First-principles data

crystal & system & functional & remark & result \\
\hline
Co at the Ir/β-Si$_3$N$_4$ coincidence phase boundary, (111) plane of Ir against (0001) plane of β-Si$_3$N$_4$ & substituting for Ir 3.3 Å from the interface plane, one solute atom per 1.60 nm², matched at 25:3 surface cells, rotated by 30°, Si3N4 strained by 3.2% and 3.2% & r2SCAN & not checked against measurements; an idealized interface, with no sites tried inside the Si3N4 & E$_{seg}$ relative to a substitutional site in bulk Ir (negative if bound) -0.15 eV \\
Al segregated at the Σ7 (321)[$\bar{1}$11] symmetric tilt grain boundary in fcc Ir & one solute atom per 0.83 nm² & r2SCAN & this method missed its lab check & ΔE$_{seg}$ for the most stable segregation site, bulk Ir substitutional reference (negative = attractive) -0.08 eV \\